[ωB97M-V/C-PCM//B3LYP-D4 with no outer waters and a literature proton hydration energy] protolytic equilibrium [GaCl3(H2O)] ⇌ [GaCl3(OH)]⁻ + H⁺ in aqueous medium (remark: the same calculation in ωB97M-V/SMD missed its lab check): pKa at 25 °C = -6.3
[rev-vdW-DF2] substitutional Ti at a lattice site 2.3 Å below the stepped Ru(10-15) surface (remark: this method missed its lab check on pure metals): substitution energy (Ti taken from solid Ti, Ru returned to solid Ru) = -1.59 eV, segregation energy (from the like site 3.9 Å deep, negative if this site is favored) = -0.37 eV
[transition-state theory on rev-vdW-DF2//r²SCAN+rVV10] amorphous MoO3 surface bearing 4.1 OH groups per square nanometer, a model of the native oxide on Mo metal, reaction O-H* + Ru(C6H6)(chd) → O-Ru(chd)(C6H6·H)* (Ru(C6H6)(chd) = (benzene)(1,3-cyclohexadiene)ruthenium), 1.46 nm² periodic slab, gas held at 10 Pa (remark: this method missed its lab check on sticking probabilities; a lower path may exist; from a constrained structure, not a true saddle; its electronic state is in doubt; one patch of a glass that a learned potential made; the product can fall back, so it assumes a further step that takes 1 s; with estimated vibrations): log10 of the net rate per site in s⁻¹, ignoring competing reactions (150 °C) = -12.2, log10 of the net rate per site in s⁻¹, ignoring competing reactions (250 °C) = -9.3, log10 of the net rate per site in s⁻¹, ignoring competing reactions (350 °C) = -8.3, log10 of the net rate per site in s⁻¹, ignoring competing reactions (450 °C) = -8.9
[B2GP-PLYP-D3(BJ)//ωB97X-D3(BJ)] electron-induced dipolar dissociation (DD) of an isolated GaH molecule into Ga⁺ and H⁻ (remark: not checked against measurements): thermochemical threshold energy at 0 K = 8.15 eV